Simulation summary

Q: What does r²SCAN give for Ti substituting for Al at the Σ3 (112)[1-10] symmetric tilt grain boundary in CsCl-type IrAl (substituting for Al 1.3 Å from the boundary plane, one solute atom per 0.88 nm²) (remark: not checked against measurements)?
A: The segregation energy relative to a substitutional site in bulk IrAl (negative = favorable segregation) is -0.05 eV.